{"compound": "aqueous Si(OSiH₃)₂(NH₂)-NHSiH₃ + HF reaction (Si–N cleavage, silicon oxynitride cluster model)", "system": "3 further explicit waters, etchant at 1 mol/L, associative path", "method": "B3LYP-D4/C-PCM", "remark": "this method missed its lab check; probably overstates the barrier, as another protonated group would leave first; ωB97M-V's Si-N barriers are far below those from measured etch rates", "rise in G at 25 °C evaluated between the same two points as the ωB97M-V barrier [kJ/mol]": 58.7}